With DFT-r2SCAN, we obtain for BaCa₂Cu₂Ge₂ (R3̄m, rhombohedral) a shear modulus of 26.8 GPa, a Young's modulus (Y) of 66.6 GPa, a Poisson's ratio of 0.24, a density ρ of 4.72 g cm⁻³, a K of 40.2 GPa and an A^U of 0.62.
With DFT-r2SCAN, we obtain for Nb₅O₉ (P1̄, triclinic) a shear modulus of 76.9 GPa, a Young's modulus (Y) of 204 GPa, a Poisson's ratio of 0.32, a density ρ of 6.09 g cm⁻³, a K of 189 GPa and an A^U of 0.89.
With DFT-r2SCAN, we obtain for Sr₂GaRhO₅ (Cmc2₁, orthorhombic) a shear modulus of 58.7 GPa, a Young's modulus (Y) of 149 GPa, a Poisson's ratio of 0.27, a density ρ of 6.17 g cm⁻³, a K of 97.9 GPa and an A^U of 0.84.
With DFT-r2SCAN, we obtain for Sc₄GaGeN (Cmcm, orthorhombic) a shear modulus of 66.4 GPa, a Young's modulus (Y) of 163 GPa, a Poisson's ratio of 0.23, a density ρ of 4.32 g cm⁻³, a K of 99.7 GPa and an A^U of 0.41.
With DFT-r2SCAN, we obtain for Zr₃CoAl₃Ge₂ (P6̄2m, hexagonal) a shear modulus of 77.0 GPa, a Young's modulus (Y) of 193 GPa, a Poisson's ratio of 0.25, a density ρ of 6.10 g cm⁻³, a K of 130 GPa and an A^U of 0.45.
Calculations on cubic RbPbCl₃ with r2SCAN+rVV10 yield a shear modulus of 9.9 GPa, a Young's modulus (Y) of 26.3 GPa, a Poisson's ratio of 0.33, a density ρ of 3.75 g cm⁻³, a K of 26.0 GPa and an A^U of 5.8.
Calculations on PrPdPb (P-62m) with DFT-r2SCAN yield a shear modulus of 36.4 GPa, a Young's modulus (Y) of 95.5 GPa, a Poisson's ratio of 0.31, a density ρ of 10.3 g cm⁻³, a K of 84.5 GPa and an A^U of 0.27.
With r2SCAN+U, we obtain for langasite Ba₃Fe₃TaSi₂O₁₄ a shear modulus of 40.0 GPa, a Young's modulus (Y) of 105 GPa, a Poisson's ratio of 0.31, a density ρ of 5.16 g cm⁻³, a K of 92.0 GPa and an A^U of 0.31.
Calculations on CsTe₄ (P2₁/c, monoclinic) with r2SCAN+rVV10 yield a shear modulus of 7.7 GPa, a Young's modulus (Y) of 20.2 GPa, a Poisson's ratio of 0.31, a density ρ of 5.27 g cm⁻³, a K of 17.5 GPa and an A^U of 2.2.
Calculations on phosgenite-type Pb₂(CO₃)Br₂ with DFT-r2SCAN yield a shear modulus of 14.2 GPa, a Young's modulus (Y) of 38.3 GPa, a Poisson's ratio of 0.35, a density ρ of 6.57 g cm⁻³, a K of 41.5 GPa and an A^U of 2.5. As measured, Pb2(CO3)Br2 (phase not stated) has a density of 6.55 g/cm³ (single crystal, 288 K, synthetic tetragonal crystals, specific gravity).
With DFT-r2SCAN, we obtain for AgP₃O₉ (C222₁, orthorhombic) a shear modulus of 30.1 GPa, a Young's modulus (Y) of 77.3 GPa, a Poisson's ratio of 0.28, a density ρ of 3.60 g cm⁻³, a K of 59.4 GPa and an A^U of 1.9.
Calculations on Tl3BSe3 (P21/m) with r2SCAN+rVV10 yield a shear modulus of 7.3 GPa, a Young's modulus (Y) of 19.8 GPa, a Poisson's ratio of 0.35, a density ρ of 7.53 g cm⁻³, a K of 21.8 GPa and an A^U of 1.4.
Calculations on PdAu₆Sn (P6̄m2, hexagonal) with DFT-r2SCAN yield a shear modulus of 19.7 GPa, a Young's modulus (Y) of 56.5 GPa, a Poisson's ratio of 0.43, a density ρ of 16.4 g cm⁻³, a K of 138 GPa and an A^U of 0.28.
Calculations on SrCo4Ge6 (I-42m) with DFT-r2SCAN yield a shear modulus of 63.9 GPa, a Young's modulus (Y) of 164 GPa, a Poisson's ratio of 0.29, a density ρ of 7.41 g cm⁻³, a K of 128 GPa and an A^U of 2.6.
Calculations on Sc₃Ag₂Sn (Cmmm, orthorhombic) with DFT-r2SCAN yield a shear modulus of 24.0 GPa, a Young's modulus (Y) of 65.7 GPa, a Poisson's ratio of 0.37, a density ρ of 6.23 g cm⁻³, a K of 82.5 GPa and an A^U of 4.6.
Calculations on Sc₄SiS₃ (I4/mmm, tetragonal) with DFT-r2SCAN yield a shear modulus of 66.6 GPa, a Young's modulus (Y) of 163 GPa, a Poisson's ratio of 0.22, a density ρ of 3.43 g cm⁻³, a K of 97.4 GPa and an A^U of 0.47.
With r2SCAN+U+rVV10, we obtain for NaTlFe₂Br₈ (C2/m, monoclinic) a shear modulus of 4.8 GPa, a Young's modulus (Y) of 12.7 GPa, a Poisson's ratio of 0.33, a density ρ of 4.06 g cm⁻³, a K of 11.9 GPa and an A^U of 1.5.
Calculations on SrThV₂O₈ (I4̄m2, tetragonal) with DFT-r2SCAN yield a shear modulus of 38.5 GPa, a Young's modulus (Y) of 104 GPa, a Poisson's ratio of 0.35, a density ρ of 5.12 g cm⁻³, a K of 115 GPa and an A^U of 5.9.
Calculations on Y₂CuZn₇ (P4̄m2, tetragonal) with DFT-r2SCAN yield a shear modulus of 22.9 GPa, a Young's modulus (Y) of 63.2 GPa, a Poisson's ratio of 0.38, a density ρ of 6.66 g cm⁻³, a K of 88.1 GPa and an A^U of 2.2.
Calculations on C₁₀H₂₂O₄ (P2₁/c, monoclinic) with r2SCAN+rVV10 yield a shear modulus of 8.4 GPa, a Young's modulus (Y) of 21.6 GPa, a Poisson's ratio of 0.29, a density ρ of 1.29 g cm⁻³, a K of 16.1 GPa and an A^U of 2.1.
Calculations on Ti₈GaGe₂ (C2/m, monoclinic) with DFT-r2SCAN yield a shear modulus of 51.0 GPa, a Young's modulus (Y) of 133 GPa, a Poisson's ratio of 0.30, a density ρ of 5.47 g cm⁻³, a K of 110 GPa and an A^U of 3.9.
With DFT-r2SCAN, we obtain for AgBi₂IrO₈ (Cmmm, orthorhombic) a shear modulus of 47.0 GPa, a Young's modulus (Y) of 126 GPa, a Poisson's ratio of 0.34, a density ρ of 8.82 g cm⁻³, a K of 128 GPa and an A^U of 3.5.
Calculations on KNp(SO₄)₂ (P1̄, triclinic) with DFT-r2SCAN yield a shear modulus of 27.0 GPa, a Young's modulus (Y) of 69.2 GPa, a Poisson's ratio of 0.28, a density ρ of 4.88 g cm⁻³, a K of 51.8 GPa and an A^U of 1.2.
Calculations on Ni5Zn4Ga (P4/mmm) with DFT-r2SCAN yield a shear modulus of 61.6 GPa, a Young's modulus (Y) of 165 GPa, a Poisson's ratio of 0.34, a density ρ of 8.91 g cm⁻³, a K of 171 GPa and an A^U of 4.1.
With r2SCAN+rVV10, we obtain for 2H-VS₂ a shear modulus of 29.2 GPa, a Young's modulus (Y) of 73.2 GPa, a Poisson's ratio of 0.25, a density ρ of 3.59 g cm⁻³, a K of 36.0 GPa and an A^U of 6.0.
Calculations on Sc₃Ga₅ (Pnma, orthorhombic) with DFT-r2SCAN yield a shear modulus of 37.4 GPa, a Young's modulus (Y) of 98.1 GPa, a Poisson's ratio of 0.31, a density ρ of 5.56 g cm⁻³, a K of 86.5 GPa and an A^U of 1.0.
Calculations on K₃Cu₈Te₂S₄ (C2/m, monoclinic) with DFT-r2SCAN yield a shear modulus of 20.4 GPa, a Young's modulus (Y) of 52.9 GPa, a Poisson's ratio of 0.29, a density ρ of 4.98 g cm⁻³, a K of 41.0 GPa and an A^U of 0.44.
Calculations on CuCdVO₄ (Cmcm, orthorhombic) with DFT-r2SCAN yield a shear modulus of 35.7 GPa, a Young's modulus (Y) of 97.1 GPa, a Poisson's ratio of 0.36, a density ρ of 5.53 g cm⁻³, a K of 109 GPa and an A^U of 1.2.
With DFT-r2SCAN, we obtain for LaAgPF (P4/nmm, tetragonal) a shear modulus of 51.3 GPa, a Young's modulus (Y) of 131 GPa, a Poisson's ratio of 0.28, a density ρ of 6.74 g cm⁻³, a K of 98.4 GPa and an A^U of 0.21.
Calculations on Tl₂Zr(AsO₄)₂ (P3̄, trigonal) with DFT-r2SCAN yield a shear modulus of 10.4 GPa, a Young's modulus (Y) of 28.7 GPa, a Poisson's ratio of 0.38, a density ρ of 5.51 g cm⁻³, a K of 38.2 GPa and an A^U of 5.4.
Calculations on Sr₂GaVO₆ (Fm3̄m, cubic) with DFT-r2SCAN yield a shear modulus of 109 GPa, a Young's modulus (Y) of 273 GPa, a Poisson's ratio of 0.25, a density ρ of 5.72 g cm⁻³, a K of 185 GPa and an A^U of 0.14.
With DFT-r2SCAN, we obtain for Mn₂Rh₃Pt₄ (C2/m, monoclinic) a shear modulus of 101 GPa, a Young's modulus (Y) of 264 GPa, a Poisson's ratio of 0.30, a density ρ of 15.3 g cm⁻³, a K of 224 GPa and an A^U of 0.43.